DFT results

optB88-vdW on rev-vdW-DF2 geometries predicts that an ordered monolayer of the thiol C18H38S (R-SH → RS* + H*, R = octadecyl, H* on a surface anion) on bare (101)-oriented anatase TiO2 substrate (5.17 molecules per nm², 2 per cell) (remark: not checked against measurements; not every molecule is bonded to the surface; protons moved, so the layer isn't quite the equation's product) has a reaction energy per molecule relative to the uncoated surface and gas-phase molecules (negative = favorable) of -2.86 eV.

optB88-vdW on rev-vdW-DF2 geometries predicts that an ordered monolayer of the phosphonic acid C12H11O3P (R-PO(OH)2 → RPO3H* + H*, R = biphenyl-4-yl, H* on a surface anion) on Al2O3(0001) (α phase, clean surface) (5.11 molecules per nm², 2 per cell) (remark: not checked against measurements; protons moved, so the layer isn't quite the equation's product; includes a rearrangement of the surface) has a reaction energy per molecule relative to the uncoated surface and gas-phase molecules (negative = favorable) of -4.47 eV.

BEEF-vdW on rev-vdW-DF2 geometries predicts that an ordered monolayer of the thiol C8H18S (R-SH → RS* + ½ H2, R = octyl) on bare (111)-oriented copper surface (5.21 molecules per nm², 2 per cell) (remark: not checked against measurements; without the metal adatoms that real thiolates bind) has a reaction energy per molecule relative to the uncoated surface and gas-phase molecules (negative = favorable) of -1.11 eV.

optB88-vdW on rev-vdW-DF2 geometries predicts that an ordered monolayer of the amine C4H11N (R-NH2 → RNH2*, R = butyl) on bare Mo(110) (4.09 molecules per nm², 2 per cell) (remark: not checked against measurements) has a reaction energy per molecule relative to the uncoated surface and gas-phase molecules (negative = favorable) of -1.42 eV.

r²SCAN+rVV10 on rev-vdW-DF2 geometries predicts that an ordered monolayer of the carboxylic acid C12H24O3 (R-COOH → RCOO* + ½ H2, R = 11-hydroxyundecyl) on bare (0001)-oriented ruthenium surface (5.29 molecules per nm², 1 per cell) (remark: not checked against measurements) has a reaction energy per molecule relative to the uncoated surface and gas-phase molecules (negative = favorable) of -2.32 eV and a work function of the bare surface of 5.16 eV.

optB88-vdW on rev-vdW-DF2 geometries gives an ordered monolayer of the carboxylic acid C5H10O2 (R-COOH → RCOO* + H*, R = butyl, H* on a surface anion) on bare monoclinic HfO2(-111) (4.58 molecules per nm², 2 per cell) (remark: not checked against measurements) a reaction energy per molecule relative to the uncoated surface and gas-phase molecules (negative = favorable) of -2.53 eV.

rev-vdW-DF2 gives an ordered monolayer of the phosphonic acid C18H39O3P (R-PO(OH)2 → RPO3* + H2, R = octadecyl) on bare (110)-oriented tungsten surface (4.04 molecules per nm², 2 per cell) (remark: not checked against measurements) a reaction energy per molecule relative to the uncoated surface and gas-phase molecules (negative = favorable) of -4.81 eV, a grafting energy per unit area from the vapour onto the ungrafted surface (negative = favourable) of -19.4 eV/nm² and a work function of the bare surface of 5.06 eV.

optB88-vdW on rev-vdW-DF2 geometries gives an ordered monolayer of the carboxylic acid C9H18O2 (R-COOH → RCOO* + H*, R = octyl, H* on a surface anion) on bare Cu2O(111) (4.84 molecules per nm², 3 per cell) (remark: not checked against measurements; a non-stoichiometric surface may be more stable; not every molecule is bonded to the surface; protons moved, so the layer isn't quite the equation's product; includes a rearrangement of the surface) a reaction energy per molecule relative to the uncoated surface and gas-phase molecules (negative = favorable) of -2.26 eV.